Within r²SCAN+rVV10 with HSE06 band edges, the P42/nmc Zn3P2(001)/P-4m2 Ga2AsP(001) [zincblende (100)] heterojunction is found to have a valence-band edge of Zn3P2 above that of Ga2AsP of 0.48 eV and a conduction-band edge of Zn3P2 above that of Ga2AsP of -0.11 eV.

the I-42d ZnGeP2(110)/I-42d AgAlS2(110) heterojunction was studied in r²SCAN+rVV10 with dielectric-dependent hybrid r²SCAN band edges (remark: this method missed its lab check), where its valence-band edge of ZnGeP2 above that of AgAlS2 equals 1.32 eV and its conduction-band edge of ZnGeP2 above that of AgAlS2 equals -0.61 eV.

Within r²SCAN+rVV10 with HSE06 band edges, the F-43m GaSb(110)/P-4m2 Ga2AsP(112) [zincblende (110)] heterojunction is found to have a valence-band edge of GaSb above that of Ga2AsP of 0.42 eV and a conduction-band edge of GaSb above that of Ga2AsP of -0.72 eV.

Within r²SCAN+rVV10 with HSE06 band edges, the Cmc21 HfGeTe4(010)/P-4m2 InGaSb2(100) [zincblende (110)] heterojunction is found to have a valence-band edge of HfGeTe4 above that of InGaSb2 of 0.29 eV and a conduction-band edge of HfGeTe4 above that of InGaSb2 of 0.83 eV.

F-43m AlP(110) on I-42d AgAlS2(110), fit 2 was studied in r²SCAN+rVV10 with dielectric-dependent hybrid r²SCAN band edges (remark: this method missed its lab check), where its valence-band edge of AlP above that of AgAlS2 equals 0.46 eV and its conduction-band edge of AlP above that of AgAlS2 equals -0.80 eV.

Fd-3m Lu2Ti2O7(110) on Pm-3m CsCl(110) was studied in r²SCAN+rVV10 with HSE06 band edges, where its valence-band edge of Lu2Ti2O7 above that of CsCl equals -0.37 eV and its conduction-band edge of Lu2Ti2O7 above that of CsCl equals -2.69 eV.

Within r²SCAN+rVV10 with HSE06 band edges, I4mm Pb2ZrTiO6(100) [perovskite (110)] on Cmcm Sr2Ta2O7(010) is found to have a valence-band edge of Pb2ZrTiO6 above that of Sr2Ta2O7 of 1.75 eV.

Within r²SCAN+rVV10 with HSE06 band edges, the F-43m AlSb(100)/P4/nmm NdOBr(001) heterojunction (remark: 4f levels left out) is found to have a valence-band edge of AlSb above that of NdOBr of 2.80 eV and a conduction-band edge of AlSb above that of NdOBr of -1.14 eV.

Within r²SCAN+rVV10 with HSE06 band edges, P21/m V2O5(001) on R-3m KLaS2(0001) is found to have a valence-band edge of V2O5 above that of KLaS2 of -2.16 eV and a conduction-band edge of V2O5 above that of KLaS2 of -2.77 eV.

Within HSE06, the F-43m ZnSe(110)/F-43m ZnS(110) heterojunction is found to have a valence-band edge of ZnSe above that of ZnS of 0.72 eV.

the I4/mmm Li2CN2(100)/P312 SrGeTeO6(11-22) heterojunction was studied in r²SCAN+rVV10 with HSE06 band edges, where its valence-band edge of Li2CN2 above that of SrGeTeO6 equals 2.93 eV and its conduction-band edge of Li2CN2 above that of SrGeTeO6 equals 2.60 eV.

Within r²SCAN+rVV10, the F-43m GaAs(110)/F-43m BeTe(110) heterojunction is found to have a valence-band edge of GaAs above that of BeTe of 0.18 eV.

the F-43m GaSb(110)/C2/m AlNbO4(110) heterojunction was studied in r²SCAN+rVV10 with HSE06 band edges, where its valence-band edge of GaSb above that of AlNbO4 equals 4.04 eV and its conduction-band edge of GaSb above that of AlNbO4 equals -0.46 eV.

the Pmn21 Cu2HgSiSe4(010)/I-42d CuGaSe2(101) heterojunction was studied in r²SCAN+rVV10 with HSE06 band edges, where its valence-band edge of Cu2HgSiSe4 above that of CuGaSe2 equals -0.40 eV and its conduction-band edge of Cu2HgSiSe4 above that of CuGaSe2 equals -0.72 eV.

Within r²SCAN+rVV10 with HSE06 band edges, the I41/a SrWO4(112)/I4/mmm Ba2ZrS4(110) heterojunction is found to have a valence-band edge of SrWO4 above that of Ba2ZrS4 of -1.97 eV and a conduction-band edge of SrWO4 above that of Ba2ZrS4 of 2.62 eV.

Within r²SCAN+rVV10 with HSE06 band edges, the Ia-3d Y3Al5O12(110)/R-3m NaHF2(01-12) heterojunction is found to have a valence-band edge of Y3Al5O12 above that of NaHF2 of 4.01 eV and a conduction-band edge of Y3Al5O12 above that of NaHF2 of 0.84 eV.

Within r²SCAN+rVV10 with HSE06 band edges, I-42d ZnSnAs2(110) on F-43m CuI(110) (remark: not checked against measurements) is found to have a valence-band edge of ZnSnAs2 above that of CuI of 0.39 eV and a conduction-band edge of ZnSnAs2 above that of CuI of -1.52 eV.

the F-43m InAs(100)/P63/mmc YCuO2(11-22) heterojunction was studied in r²SCAN+rVV10 with HSE06 band edges, where its valence-band edge of InAs above that of YCuO2 equals 1.03 eV and its conduction-band edge of InAs above that of YCuO2 equals -2.61 eV.

the Fm-3m PbS(110)/P31c Ge3N4(10-10) heterojunction was studied in r²SCAN+rVV10 with HSE06 band edges, where its valence-band edge of PbS above that of Ge3N4 equals 0.70 eV.

the P4/nmm SnO(001)/I4/mmm BaO2(001) heterojunction was studied in r²SCAN+rVV10 with HSE06 band edges, where its valence-band edge of SnO above that of BaO2 equals 3.42 eV and its conduction-band edge of SnO above that of BaO2 equals -0.19 eV.

the Ibam SiSe2(010)/F-43m ZnTe(110) heterojunction was studied in r²SCAN+rVV10 with HSE06 band edges, where its valence-band edge of SiSe2 above that of ZnTe equals -0.94 eV and its conduction-band edge of SiSe2 above that of ZnTe equals -0.32 eV.

Within r²SCAN+rVV10 with HSE06 band edges, the F-43m ZnTe(110)/I-42d AgAlSe2(101) heterojunction is found to have a valence-band edge of ZnTe above that of AgAlSe2 of 0.45 eV and a conduction-band edge of ZnTe above that of AgAlSe2 of 0.18 eV.

Within r²SCAN+rVV10 with HSE06 band edges, the I4/mmm SnF4(001)/I41/amd ScPO4(110) heterojunction is found to have a valence-band edge of SnF4 above that of ScPO4 of -3.08 eV and a conduction-band edge of SnF4 above that of ScPO4 of -4.25 eV.

Within r²SCAN+rVV10 with HSE06 band edges, the I-42d AgInSe2(110)/I-42d AgInS2(110) heterojunction, coincidence cell 2 (remark: not checked against measurements) is found to have a valence-band edge of AgInSe2 above that of AgInS2 of 0.51 eV and a conduction-band edge of AgInSe2 above that of AgInS2 of -0.06 eV.

Within r²SCAN+rVV10 with HSE06 band edges, Fm-3m LiBr(100) on I-4 ZnGa2Te4(100) is found to have a valence-band edge of LiBr above that of ZnGa2Te4 of -1.35 eV and a conduction-band edge of LiBr above that of ZnGa2Te4 of 3.25 eV.

Within r²SCAN+rVV10 with HSE06 band edges, the P63/mmc Sc2O2S(0001)/Pnma LaYO3(110) heterojunction is found to have a valence-band edge of Sc2O2S above that of LaYO3 of 1.43 eV and a conduction-band edge of Sc2O2S above that of LaYO3 of -1.68 eV.

Within r²SCAN+rVV10 with HSE06 band edges, Aea2 Si2CN4(100) on P63mc CdSe(11-20) is found to have a valence-band edge of Si2CN4 above that of CdSe of -1.34 eV and a conduction-band edge of Si2CN4 above that of CdSe of 2.97 eV.

the I-42d CuAlSe2(101)/P-3m1 Er2O2Se(0001) heterojunction was studied in r²SCAN+rVV10 with HSE06 band edges (remark: 4f levels left out), where its valence-band edge of CuAlSe2 above that of Er2O2Se equals 0.16 eV and its conduction-band edge of CuAlSe2 above that of Er2O2Se equals -0.51 eV.

the Pca21 ZrO2(100)/I4/mmm Ba4Sb2O(001) heterojunction was studied in r²SCAN+rVV10 with HSE06 band edges, where its valence-band edge of ZrO2 above that of Ba4Sb2O equals -3.85 eV and its conduction-band edge of ZrO2 above that of Ba4Sb2O equals 0.70 eV.

the I-42d ZnSiAs2(110)/P-4m2 AlGaAs2(112) [zincblende (110)] heterojunction, coincidence cell 3 was studied in r²SCAN+rVV10 with dielectric-dependent hybrid r²SCAN band edges (remark: not checked against measurements), where its valence-band edge of ZnSiAs2 above that of AlGaAs2 equals 0.17 eV and its conduction-band edge of ZnSiAs2 above that of AlGaAs2 equals 0.09 eV.

Within r²SCAN+rVV10 with HSE06 band edges, the Pca21 ZrO2(100)/P42/nmc HfO2(001) heterojunction is found to have a valence-band edge of ZrO2 above that of HfO2 of 0.11 eV and a conduction-band edge of ZrO2 above that of HfO2 of -0.70 eV.

Within r²SCAN+rVV10 with HSE06 band edges, the Cmcm InVO4(001)/Fm-3m AgBr(110) heterojunction is found to have a valence-band edge of InVO4 above that of AgBr of -1.87 eV and a conduction-band edge of InVO4 above that of AgBr of 0.83 eV.